MS2 predicts that CuAuIn2Te4 [No. 82] (remark: doubtful: it includes the strain energy of another functional's geometry) has a mixing enthalpy with respect to I-42d AuInTe2 and I-42d CuInTe2 of 0.716 meV/atom.
r2SCAN+D4 predicts that ordered Hg0.2Zn0.8Te [No. 160] has a theoretical smallest direct gap of 0.916 eV.
SevenNet-0 (machine-learned potential) predicts that In5AlSb6 [No. 146] (remark: without LO-TO splitting) has a maximum zone-center phonon frequency (no LO-TO splitting) of 261 cm^-1.
WC gives Pt2Mo-type MoNi2 (-4.5% biaxial strain in the (001) plane) a mean atomic volume of 11.3 Å³ per atom.
HSE predicts that ordered Hg0.25Mg0.25Zn0.5Se0.25Te0.75 [No. 6] has a mean atomic volume of 30.1 Å³ per atom.
OFR2 predicts that HgCN2 [P21/c] (+3% biaxial strain in the (010) plane, other dimensions held) has a theoretical smallest direct gap of 2.051 eV.
GGA-PBEsol gives Sc6ZnHg2Al3 [No. 65] an electronic density of states near the Fermi level (within about 0.4 eV) of 0.702 states/eV per atom, a polycrystalline shear modulus in the Voigt-Reuss-Hill approximation of 36.68 GPa, a Hill Young's modulus E_H of 96.03 GPa, a frequency of the highest optical mode at Γ in the computed cell of 299.6 cm^-1, a mixing enthalpy with respect to P4/mmm Sc2ZnAl and P4/mmm Sc2HgAl of 5.601 meV/atom and a VRH Poisson's ratio of 0.309.
GGA-PBEsol gives PdSnF6 [R-3] an electronic density of states near the Fermi level (within about 0.2 eV) of 0.658 states/eV per atom.
HSE gives Mg2CdO3 [Immm] a theoretical smallest direct gap of 3.970 eV.
PBE0 gives half-Heusler TaRhSn (+4.5% biaxial strain in the (001) plane) a theoretical smallest direct gap of 2.174 eV.
HSE06+D3(BJ) predicts that sudovikovite (PtSe2) (remark: doubtful: it relaxed to a cell whose proportions differ from the given one's by over 8%) has an electronic density of states near the Fermi level (within about 0.4 eV) of 0.178 states/eV per atom.
In the lab, unstrained MgSe (zincblende, F-43m) shows a band gap of 4.0 eV. GLLB-SC predicts that zinc-blende MgSe [F-43m] (+2.25% biaxial strain in the (111) plane) has a theoretical bandgap energy of 4.64 eV.